DFT results

Task: estimate the harmonic transition-state theory on RPBE//rev-vdW-DF2 result for the reaction Mo((CH3)3CN)2(N(CH3)2)2* → Mo((CH3)3CN)(N(CH3)2)2* + (CH3)3CN* on Mo(321) precovered with 1.8 (CH3)3CN per nm² (cell cross-section 1.67 nm^2) (remark: it may split as it lands; may be too fast, as any rise to the separated fragments isn't counted; the reactant is unbound in this method, so this means little).
Answer: log₁₀ of the forward rate constant k_f (s⁻¹) at 200 °C -2.7, log₁₀ of the forward rate constant k_f (s⁻¹) at 300 °C -0.2 and log₁₀ of the forward rate constant k_f (s⁻¹) at 400 °C 1.6

Q: What does harmonic transition-state theory on r2SCAN+rVV10//rev-vdW-DF2 give for Hf(NH)Cl* → HfCl* + NH* on Hf/N-terminated HfN(100) (remark: the same calculation in rev-vdW-DF2 missed its lab check on barriers)?
A: The log₁₀ of the forward rate constant k_f (s⁻¹) at 200 °C is -15.9, the log₁₀ of the forward rate constant k_f (s⁻¹) at 300 °C is -11.0, the log₁₀ of the forward rate constant k_f (s⁻¹) at 400 °C is -7.5 and the log10 k_b (s⁻¹ per site, unit coverages) at 300 °C is 8.8.

Q: What does harmonic transition-state theory on RPBE//rev-vdW-DF2 give for the reaction Cu(P(CH3)3)(acac)* → Cu(P(CH3)3)* + acac* on Al-terminated θ-CuAl2(001) precovered with 16.4 H per nm² (1.83 nm² cell, acac: acetylacetonate) (remark: the surface itself rearranges; a bond is so stretched that an adsorbate may be little more than its pieces; the layer rearranges into a higher form than its reference, and a lower one may exist; an adsorbed state may be short-lived; it may split as it lands; may include a further rebuilding of the surface; may be too fast, as any rise to the separated fragments isn't counted; further bonds break past the saddle; the reactant is unbound in this method, so this means little)?
A: The log₁₀ of the forward rate constant k_f (s⁻¹) at 200 °C is 13.0, the log₁₀ of the forward rate constant k_f (s⁻¹) at 300 °C is 13.1 and the log₁₀ of the forward rate constant k_f (s⁻¹) at 400 °C is 13.1.

Task: estimate the harmonic transition-state theory on RPBE//rev-vdW-DF2 result for the reaction Ni(CH2CHCH2)2* → Ni(CH2CHCH2)* + CH2CHCH2* on Si-terminated NiSi2(111) precovered with 5.2 I per nm² (1.15 nm² cell) (remark: may be too fast, as any rise to the separated fragments isn't counted; the reactant is unbound in this method, so this means little).
Answer: log₁₀ of the forward rate constant k_f (s⁻¹) at 200 °C 12.8, log₁₀ of the forward rate constant k_f (s⁻¹) at 300 °C 12.9 and log₁₀ of the forward rate constant k_f (s⁻¹) at 400 °C 13.0

Q: What does harmonic transition-state theory on optB88-vdW//rev-vdW-DF2 give for the surface reaction CHCC_ads → CCC_ads + H_ads on RuAl(110), Al/Ru termination (remark: the same calculation in rev-vdW-DF2 missed its lab check on barriers)?
A: The log₁₀ of the forward rate constant k_f (s⁻¹) at 200 °C is 4.1, the log₁₀ of the forward rate constant k_f (s⁻¹) at 300 °C is 5.7, the log₁₀ of the forward rate constant k_f (s⁻¹) at 400 °C is 6.9 and the log10 k_b (s⁻¹ per site, unit coverages) at 300 °C is 6.8.

Task: estimate the harmonic transition-state theory on optB88-vdW//rev-vdW-DF2 result for the reaction H2O2* → OOH* + H* on Ir(111) precovered with 1.9 (Cp) per nm² (1.61 nm² cell) (remark: the same calculation in rev-vdW-DF2 missed its lab check on clean surfaces' barriers; the layer has a lower arrangement that the search missed).
Answer: log₁₀ of the forward rate constant k_f (s⁻¹) at 200 °C 9.8, log₁₀ of the forward rate constant k_f (s⁻¹) at 300 °C 10.2 and log₁₀ of the forward rate constant k_f (s⁻¹) at 400 °C 10.6

Task: estimate the harmonic transition-state theory on r2SCAN+rVV10//rev-vdW-DF2 result for SiH3CH3* → SiH2CH3* + H* on Ru/Si-terminated RuSi(110) (CsCl-type) with 7.2 Cl per nm² already adsorbed (cell cross-section 0.97 nm^2) (remark: the same calculation in rev-vdW-DF2 missed its lab check on clean surfaces' barriers; the layer rearranges into a higher form than its reference, and a lower one may exist; the surface itself rearranges).
Answer: log₁₀ of the forward rate constant k_f (s⁻¹) at 200 °C 6.6, log₁₀ of the forward rate constant k_f (s⁻¹) at 300 °C 7.7 and log₁₀ of the forward rate constant k_f (s⁻¹) at 400 °C 8.5

Task: estimate the harmonic transition-state theory on rev-vdW-DF2 result for the reaction Co(Me-amd)2* → Co(Me-amd)* + Me-amd* on Si-terminated CoSi2(111) precovered with 8.1 Cl per nm² (1.49 nm² cell, Me-amd: N,N'-dimethylacetamidinate) (remark: this method missed its lab check on clean surfaces' barriers; the surface itself rearranges; includes a transfer of charge that depends on the cell, and is probably overstated; the layer rearranges into a higher form than its reference, and a lower one may exist; only an estimate, as no saddle converged; may be too fast, as any rise to the separated fragments isn't counted).
Answer: log₁₀ of the forward rate constant k_f (s⁻¹) at 200 °C -22.0, log₁₀ of the forward rate constant k_f (s⁻¹) at 300 °C -16.3 and log₁₀ of the forward rate constant k_f (s⁻¹) at 400 °C -12.4

Q: What does harmonic transition-state theory on RPBE//rev-vdW-DF2 give for the reaction N2O* → N2* + O* on Ru(0001) precovered with 1.3 dmpd per nm² (1.59 nm² cell, dmpd: 2,4-dimethylpentadienyl)?
A: The log₁₀ of the forward rate constant k_f (s⁻¹) at 200 °C is 12.0, the log₁₀ of the forward rate constant k_f (s⁻¹) at 300 °C is 12.2, the log₁₀ of the forward rate constant k_f (s⁻¹) at 400 °C is 12.4, the log10 k_b (s⁻¹ per site, unit coverages) at 300 °C is -12.9 and the log10 of the reactive sticking coefficient at 300 °C, neglecting site blocking by the layer is -0.9.

Q: What does harmonic transition-state theory on optB88-vdW//rev-vdW-DF2 give for CH3CH2CH2CH(a) → CH3CH2CH2C(a) + H(a) on the Pt(111) facet (remark: the same calculation in rev-vdW-DF2 missed its lab check on barriers)?
A: The log₁₀ of the forward rate constant k_f (s⁻¹) at 200 °C is 10.5, the log₁₀ of the forward rate constant k_f (s⁻¹) at 300 °C is 10.8, the log₁₀ of the forward rate constant k_f (s⁻¹) at 400 °C is 11.1 and the log10 k_b (s⁻¹ per site, unit coverages) at 300 °C is 3.8.

Q: What does harmonic transition-state theory on optB88-vdW//rev-vdW-DF2 give for the reaction SiBrCl* → SiCl* + Br* on Si-terminated ZrSi2(021) (axes c < a < b) (remark: the same calculation in rev-vdW-DF2 missed its lab check on barriers)?
A: The log₁₀ of the forward rate constant k_f (s⁻¹) at 200 °C is 9.6, the log₁₀ of the forward rate constant k_f (s⁻¹) at 300 °C is 10.1, the log₁₀ of the forward rate constant k_f (s⁻¹) at 400 °C is 10.4 and the log10 k_b (s⁻¹ per site, unit coverages) at 300 °C is 2.7.

Task: estimate the harmonic transition-state theory on rev-vdW-DF2 result for the reaction RhCl(CO)2* → Rh(CO)2* + Cl* on Si-terminated MnP-type RhSi(011) (axes b < a < c) precovered with 3.8 N(CH3)2 per nm² (cell cross-section 1.58 nm^2) (remark: this method missed its lab check on clean surfaces' barriers; the saddle has no imaginary mode on a rigid slab; may be too fast, as any rise to the separated fragments isn't counted).
Answer: log₁₀ of the forward rate constant k_f (s⁻¹) at 200 °C 9.8, log₁₀ of the forward rate constant k_f (s⁻¹) at 300 °C 10.3, log₁₀ of the forward rate constant k_f (s⁻¹) at 400 °C 10.8 and log10 of the reactive sticking coefficient at 300 °C, neglecting site blocking by the layer 0.0

Q: What does harmonic transition-state theory on rev-vdW-DF2 give for the reaction Ni(CH3N(CH3)CH2C(CH3)O)(dmap)* → Ni(dmap)* + CH3N(CH3)CH2C(CH3)O* on Al-terminated Ni2Al3(10-11) (dmap: 1-dimethylamino-2-propoxide) (remark: this method missed its lab check on barriers; a bond is so stretched that an adsorbate may be little more than its pieces)?
A: The log₁₀ of the forward rate constant k_f (s⁻¹) at 200 °C is 5.0, the log₁₀ of the forward rate constant k_f (s⁻¹) at 300 °C is 6.6 and the log₁₀ of the forward rate constant k_f (s⁻¹) at 400 °C is 7.7.

Q: What does harmonic transition-state theory on optB88-vdW//rev-vdW-DF2 give for the reaction ScI3* → ScI2* + I* on Al/Sc-terminated Al3Sc(111) precovered with 10.3 H per nm² (1.16 nm² cell) (remark: the same calculation in rev-vdW-DF2 missed its lab check on clean surfaces' barriers; the barrier may be too high, as the path starts above the reactants' lowest state; the saddle has no imaginary mode on a rigid slab; may be too fast, as any rise to the separated fragments isn't counted)?
A: The log₁₀ of the forward rate constant k_f (s⁻¹) at 200 °C is 3.5, the log₁₀ of the forward rate constant k_f (s⁻¹) at 300 °C is 5.0, the log₁₀ of the forward rate constant k_f (s⁻¹) at 400 °C is 6.1 and the log10 of the reactive sticking coefficient at 300 °C, neglecting site blocking by the layer is 0.0.

Task: estimate the harmonic transition-state theory on optB88-vdW//rev-vdW-DF2 result for the surface reaction Ti(CH3)Cl2_ads → Ti(CH3)Cl_ads + Cl_ads on Ti5Si3(0001), Si/Ti termination (remark: the same calculation in rev-vdW-DF2 missed its lab check on barriers; the program warned about an electronic state).
Answer: log₁₀ of the forward rate constant k_f (s⁻¹) at 200 °C 8.5, log₁₀ of the forward rate constant k_f (s⁻¹) at 300 °C 9.2, log₁₀ of the forward rate constant k_f (s⁻¹) at 400 °C 9.7 and log10 k_b (s⁻¹ per site, unit coverages) at 300 °C 5.2

Q: What does harmonic transition-state theory on optB88-vdW//rev-vdW-DF2 give for Mo(CO)5* → Mo(CO)4* + CO* on Si-terminated Mo5Si3(110) (remark: the same calculation in rev-vdW-DF2 missed its lab check on barriers; a ligand is bound by another atom than usual)?
A: The log₁₀ of the forward rate constant k_f (s⁻¹) at 200 °C is 5.8, the log₁₀ of the forward rate constant k_f (s⁻¹) at 300 °C is 7.1 and the log₁₀ of the forward rate constant k_f (s⁻¹) at 400 °C is 8.0.

Q: What does harmonic transition-state theory on RPBE//rev-vdW-DF2 give for the reaction Ni(iPr-amd)2* → Ni(CH3CH(CH2)NC(CH3)NCH(CH3)CH3)(iPr-amd)* + H* on Al/Ni-terminated NiAl(110) precovered with 0.6 iPr-amd per nm² (1.64 nm² cell, iPr-amd: N,N'-diisopropylacetamidinate) (remark: the layer rearranges into a higher form than its reference, and a lower one may exist; may be too fast, as any rise to the separated fragments isn't counted; the reactant is unbound in this method, so this means little)?
A: The log₁₀ of the forward rate constant k_f (s⁻¹) at 200 °C is 2.7, the log₁₀ of the forward rate constant k_f (s⁻¹) at 300 °C is 4.6 and the log₁₀ of the forward rate constant k_f (s⁻¹) at 400 °C is 5.9.

Q: What does harmonic transition-state theory on rev-vdW-DF2 give for the reaction Si2H6* → SiH3SiH2* + H* on Ni/Si-terminated NiSi(111) precovered with 0.6 iPr-dad per nm² (1.54 nm² cell, iPr-dad: 1,4-diisopropyl-1,4-diazabutadiene) (remark: this method missed its lab check on clean surfaces' barriers; an adsorbed state may be short-lived)?
A: The log₁₀ of the forward rate constant k_f (s⁻¹) at 200 °C is 12.9, the log₁₀ of the forward rate constant k_f (s⁻¹) at 300 °C is 12.9 and the log₁₀ of the forward rate constant k_f (s⁻¹) at 400 °C is 13.0.

Q: What does harmonic transition-state theory on optB88-vdW//rev-vdW-DF2 give for C2H6(a) → C2H5(a) + H(a) on the Rh(100) facet (remark: the same calculation in rev-vdW-DF2 missed its lab check on barriers)?
A: The log₁₀ of the forward rate constant k_f (s⁻¹) at 200 °C is 7.5, the log₁₀ of the forward rate constant k_f (s⁻¹) at 300 °C is 8.3, the log₁₀ of the forward rate constant k_f (s⁻¹) at 400 °C is 8.8, the log10 k_b (s⁻¹ per site, unit coverages) at 300 °C is 8.3 and the log₁₀ of the surface reaction probability per collision from the gas phase at 300 °C is -2.8.

Task: estimate the harmonic transition-state theory on RPBE//rev-vdW-DF2 result for Al(CH3)2Cl* dissociation to Al(CH3)Cl* and CH3* on the Al-terminated Al3Ta(110) surface at a precoverage of 7.2 Br nm⁻² (cell cross-section 1.4 nm^2) (remark: the surface itself rearranges; the layer rearranges into a lower form than its reference; the barrier may be far too high, as the path may not begin at the reactant's lowest pose; counts from the reactant's rearranged layer; the top may be too high, as its layer is in a higher form than the reactant's; may include a further rebuilding of the surface; may be too fast, as any rise to the separated fragments isn't counted; the reactant is unbound in this method, so this means little).
Answer: log₁₀ of the forward rate constant k_f (s⁻¹) at 200 °C -2.3, log₁₀ of the forward rate constant k_f (s⁻¹) at 300 °C 0.3 and log₁₀ of the forward rate constant k_f (s⁻¹) at 400 °C 2.1

Task: estimate the harmonic transition-state theory on r2SCAN+rVV10//rev-vdW-DF2 result for H2O2(a) → OOH(a) + H(a) on the Co(0001) facet (remark: the same calculation in rev-vdW-DF2 missed its lab check on barriers; only an estimate, as no saddle converged; a reactant or product has no intact minimum; further bonds break past the saddle).
Answer: log₁₀ of the forward rate constant k_f (s⁻¹) at 200 °C 6.0, log₁₀ of the forward rate constant k_f (s⁻¹) at 300 °C 7.3, log₁₀ of the forward rate constant k_f (s⁻¹) at 400 °C 8.1 and log₁₀ of the surface reaction probability per collision from the gas phase at 300 °C -2.4

Task: estimate the harmonic transition-state theory on RPBE//rev-vdW-DF2 result for AlH2(CH3)(ads) → AlH(CH3)(ads) + H(ads) on Al/Cu-terminated η2-CuAl(001) in the b < c < a axis setting.
Answer: log₁₀ of the forward rate constant k_f (s⁻¹) at 200 °C 7.2, log₁₀ of the forward rate constant k_f (s⁻¹) at 300 °C 8.3, log₁₀ of the forward rate constant k_f (s⁻¹) at 400 °C 9.1, log10 k_b (s⁻¹ per site, unit coverages) at 300 °C 8.8 and log₁₀ of the surface reaction probability per collision from the gas phase at 300 °C 0.0

Task: estimate the harmonic transition-state theory on optB88-vdW//rev-vdW-DF2 result for dissociation of adsorbed Si2Cl6 into SiCl2SiCl3* and Cl* on the Co/Si-terminated (100) surface of CoSi at an EtCp precoverage of 1.9 nm⁻² (cell cross-section 1.56 nm^2) (remark: the same calculation in rev-vdW-DF2 missed its lab check on clean surfaces' barriers; may be too fast, as any rise to the separated fragments isn't counted).
Answer: log₁₀ of the forward rate constant k_f (s⁻¹) at 200 °C 12.3, log₁₀ of the forward rate constant k_f (s⁻¹) at 300 °C 12.4, log₁₀ of the forward rate constant k_f (s⁻¹) at 400 °C 12.4 and log10 of the reactive sticking coefficient at 300 °C, neglecting site blocking by the layer 0.0

Q: What does harmonic transition-state theory on r2SCAN+rVV10//rev-vdW-DF2 give for the reaction SiH4* + F* → SiH3* + HF* on Si-terminated tetragonal WSi2(112) precovered with 16.9 F per nm² (1.24 nm² cell) (remark: the same calculation in rev-vdW-DF2 missed its lab check on clean surfaces' barriers; the surface itself rearranges; the layer rearranges into a lower form than its reference; the layer has a lower arrangement that the search missed; the layer rearranges into a higher form than its reference, and a lower one may exist; may include a further rebuilding of the surface)?
A: The log10(k_f/s⁻¹) at 200 °C, per site at unit coverages is -14.0, the log10(k_f/s⁻¹) at 300 °C, per site at unit coverages is -9.7 and the log10(k_f/s⁻¹) at 400 °C, per site at unit coverages is -6.6.

Q: What does harmonic transition-state theory on rev-vdW-DF2 give for adsorbed AlH(CH3)2 splitting into adsorbed AlH(CH3) and adsorbed CH3 on the Al-terminated (110) facet of Al3Ti, precovered with 3.6 N(CH3)2 nm⁻² (cell cross-section 1.4 nm^2) (remark: this method missed its lab check on clean surfaces' barriers; the layer rearranges into a higher form than its reference, and a lower one may exist; an adsorbed state may be short-lived; it may split as it lands; the saddle has no imaginary mode on a rigid slab)?
A: The log₁₀ of the forward rate constant k_f (s⁻¹) at 200 °C is 11.6, the log₁₀ of the forward rate constant k_f (s⁻¹) at 300 °C is 11.7 and the log₁₀ of the forward rate constant k_f (s⁻¹) at 400 °C is 11.7.

Q: What does harmonic transition-state theory on rev-vdW-DF2 give for the reaction Ti(CH3)2Cp2* → Ti(CH3)2(Cp)* + (Cp)* on Si-terminated C54-TiSi2(111) precovered with 5.5 I per nm² (cell cross-section 1.82 nm^2) (remark: this method missed its lab check on clean surfaces' barriers; the surface itself rearranges; DFT didn't follow the whole path; may be too fast, as any rise to the separated fragments isn't counted)?
A: The log₁₀ of the forward rate constant k_f (s⁻¹) at 200 °C is -2.8, the log₁₀ of the forward rate constant k_f (s⁻¹) at 300 °C is -0.1 and the log₁₀ of the forward rate constant k_f (s⁻¹) at 400 °C is 1.7.

Task: estimate the harmonic transition-state theory on r2SCAN+rVV10//rev-vdW-DF2 result for the reaction MoH2Cp2* → MoH2(cyclo[CCHCHCHCH])(Cp)* + H* on Mo/N-terminated β-Mo2N(001) (remark: the same calculation in rev-vdW-DF2 missed its lab check on barriers; an adsorbate's ring lies on the surface, and has nearly left its metal; it probably has a faster way to split).
Answer: log₁₀ of the forward rate constant k_f (s⁻¹) at 200 °C 8.2, log₁₀ of the forward rate constant k_f (s⁻¹) at 300 °C 9.0, log₁₀ of the forward rate constant k_f (s⁻¹) at 400 °C 9.5 and log10 k_b (s⁻¹ per site, unit coverages) at 300 °C 5.3

Q: What does harmonic transition-state theory on RPBE//rev-vdW-DF2 give for the reaction HfCpCl3* → Hf(cyclo[CCHCHCHCH])Cl3* + H* on Si-terminated HfSi(210) (axes b < c < a) (remark: the barrier may be too low, as DFT didn't follow the whole path)?
A: The log₁₀ of the forward rate constant k_f (s⁻¹) at 200 °C is 5.5, the log₁₀ of the forward rate constant k_f (s⁻¹) at 300 °C is 6.8, the log₁₀ of the forward rate constant k_f (s⁻¹) at 400 °C is 7.8 and the log₁₀ of the surface reaction probability per collision from the gas phase at 300 °C is -8.7.

Q: What does harmonic transition-state theory on rev-vdW-DF2 give for the elementary step *SiI4 → *SiI3 + *I on tetragonal-phase MoSi2(110) with mixed Mo/Si termination (remark: this method missed its lab check on barriers; the barrier may be too low, as DFT didn't follow the whole path)?
A: The log₁₀ of the forward rate constant k_f (s⁻¹) at 200 °C is 9.3, the log₁₀ of the forward rate constant k_f (s⁻¹) at 300 °C is 9.9, the log₁₀ of the forward rate constant k_f (s⁻¹) at 400 °C is 10.3, the log10 k_b (s⁻¹ per site, unit coverages) at 300 °C is 2.2 and the log₁₀ of the surface reaction probability per collision from the gas phase at 300 °C is 0.0.

Q: What does harmonic transition-state theory on optB88-vdW//rev-vdW-DF2 give for the splitting of surface-bound SiCl4 into adsorbed SiCl3 and one chlorine adatom on the silicon-terminated (110) face of Mo3Si precovered with 7.4 bromine atoms per square nanometer (cell cross-section 1.35 nm^2) (remark: the same calculation in rev-vdW-DF2 missed its lab check on clean surfaces' barriers; the saddle has no imaginary mode on a rigid slab; the layer rearranges into a higher form than its reference, and a lower one may exist; a lower path may have been missed; may be too fast, as any rise to the separated fragments isn't counted)?
A: The log₁₀ of the forward rate constant k_f (s⁻¹) at 200 °C is -15.2, the log₁₀ of the forward rate constant k_f (s⁻¹) at 300 °C is -10.5, the log₁₀ of the forward rate constant k_f (s⁻¹) at 400 °C is -7.2 and the log10 of the reactive sticking coefficient at 300 °C, neglecting site blocking by the layer is -22.5.

Q: What does harmonic transition-state theory on RPBE//rev-vdW-DF2 give for the AlHI* → AlH* + I* step on Al-terminated D0₂₃-ZrAl3(110)?
A: The log₁₀ of the forward rate constant k_f (s⁻¹) at 200 °C is 11.6, the log₁₀ of the forward rate constant k_f (s⁻¹) at 300 °C is 11.8, the log₁₀ of the forward rate constant k_f (s⁻¹) at 400 °C is 12.0 and the log10 k_b (s⁻¹ per site, unit coverages) at 300 °C is 10.4.

Task: estimate the harmonic transition-state theory on rev-vdW-DF2 result for the surface reaction SiH2I2* → SiH2I* + I* over IrSi(011), Si-terminated, axes b < a < c, with a preadsorbed Ir density of 19.1 per nm² (cell cross-section 1.57 nm^2) (remark: this method missed its lab check on clean surfaces' barriers; it may split as it lands; the surface itself rearranges; the saddle is mainly another motion than the bond's breaking).
Answer: log₁₀ of the forward rate constant k_f (s⁻¹) at 200 °C 9.5, log₁₀ of the forward rate constant k_f (s⁻¹) at 300 °C 10.0 and log₁₀ of the forward rate constant k_f (s⁻¹) at 400 °C 10.4